First-principles data

V-phase Nb4Ni4Si7(211) slab, without spin polarization by DFT-r2SCAN -> work function 4.57 eV
scandium tantalum germanide (Sc2Ta3Ge4) (P2_1/c), (011)-oriented surface by DFT-r2SCAN -> work function 4.21 eV
Y-Sn compound Y3Sn4 (Cmcm), (010)-oriented surface by DFT-r2SCAN -> work function 3.59 eV
Ta7Nb8C16Bi(312) slab (P-1) by DFT-r2SCAN -> work function 3.53 eV
Mn-Fe-Pd compound MnFePd6 (P4/mmm), (112)-oriented surface by DFT-r2SCAN -> work function 4.79 eV
titanium platinum carbide (Ti3PtC2) (P6_3/mmc), (10-12)-oriented surface by DFT-r2SCAN -> work function 3.57 eV
calcium gold silicide (CaAu2Si) (P2_1/c), (120)-oriented surface by DFT-r2SCAN -> work function 3.79 eV
lithium magnesium platinum antimonide (LiMgPtSb) (F-43m), (100)-oriented surface by r2SCAN+rVV10 -> work function 3.93 eV
V6MnGa (Pm-3), (201) surface by DFT-r2SCAN -> work function 4.28 eV
neodymium zinc iodide (NdZnI) (P-3m1), (0001)-oriented surface by r2SCAN+rVV10 -> work function 4.42 eV
Hf3Si (P42/n), (001) surface by DFT-r2SCAN -> work function 3.95 eV
nickel iridium germanide (NiIrGe2) (P2_1/m), (11-1)-oriented surface, without spin polarization by DFT-r2SCAN -> work function 4.87 eV